Calculated properties

Within DFT (PBEsol), the (010) surface plane of As2 Ba2 Pt1 [C2/m, #12] (6.4 Å film) is found to have a surface energy σ of 0.79 J/m2. A lead atom occupying an indium lattice site (PbIn) in Au6 In1 [P4/mmm, #123] (1 in 4) was studied in DFT (PBEsol), where its ΔE_sub equals 0.94 eV.